Calculated properties

1. In-Ga-Zn oxide (amorphous, 1:3:6 metal atomic ratio), O atom (neighbours Zn at 1.92 Å (which has 4 O), Zn at 1.94 Å (5 O), In at 2.08 Å (5 O)), quenched structure 2, no defects, broadening of 1 eV, energy axis shifted so the ZnO peak matches experiment: LAK with a full core hole on r2SCAN geometries (remark: not checked against measurements; a learned potential made the glass) O K-edge XAS peak cross-section (1st of 2 peaks) 1.07 Mb, absolute height of the 2nd of 2 peaks in the oxygen K-edge absorption spectrum 0.41 Mb
2. amorphous Ga₂O₃ (a-Ga₂O₃), Ga atom (neighbours O at 1.78, 1.85, 1.89, 1.91 and 2.32 Å; nearest metal Ga at 2.92 Å; 4.92 Å from the defect) at an O vacancy (charge +1; the missing O was bonded to 3 Ga; nearest metals Ga at 1.9 Å, Ga at 2.4 Å, Ga at 3.0 Å, Ga at 3.2 Å and Ga at 3.7 Å): LAK on r2SCAN geometries (remark: a learned potential made the glass; this form is never the stable one in HSE06) local s spin magnetization inside the PAW sphere 0.001 electrons, p component of the local spin magnetization in the PAW sphere 0.001 electrons, d-orbital spin population in the atom's PAW sphere 0.001 electrons
3. MoSi2-type Ti₂Zn: RPBE unit-cell edge length a 3.041 Å, unit-cell parameter c 10.927 Å [experimental value: a = 3.04, c = 10.7 Å (MoSi2 type)]
4. clean tungsten (110) surface, reaction Mo(CO)6 → Mo(CO)5* + CO* at a full inhibitor layer of benzenethiol (bound by PhSH → C6H5* + S* + ½ H2; 2.0 per nm²), less one molecule per cell,, in-plane cell area 1.48 nm², pressure of the gas 10 Pa: transition-state theory on r2SCAN+rVV10 (remark: not checked against measurements; an upper limit; other bonds change too; with estimated vibrations) log10 of the net rate per site in s⁻¹ at 150 °C, ignoring competing reactions 4.2, log10 of the net rate per site in s⁻¹ at 250 °C, ignoring competing reactions 4.2, log10 of the net rate per site in s⁻¹ at 350 °C, ignoring competing reactions 4.1